First-principles data

A defect pair of a N interstitial defect and F on the O site (N_i–F_O) in baddeleyite-type hafnium(IV) oxide (charge +1, spin 1/2, on the O site with 3 Hf at a mean 2.08 Å, about C1 symmetry, nucleus: Hf with 6 O at 2.11 to 2.21 Å, 1 N at 2.20 Å and 1 F at 2.26 Å, 2.2 Å from the atom with the most spin) was studied in PBEsol on HSE06 geometries (remark: this charge is never the stable one), where its ∫(ρ↑ − ρ↓) dV over the atom's Voronoi cell equals -0.001 electrons.
Al substituting for Ni at the (110) antiphase boundary in nickel monoaluminide (NiAl) in Pm-3m (1/2[1-11] translation, with the structure then moved off ideal parallel to the fault plane) was studied in RPBE on r2SCAN geometries (remark: not checked against measurements), where its ΔE_seg (site adjacent to the fault plane, nearest position, negative = segregation favored) equals -0.505 eV.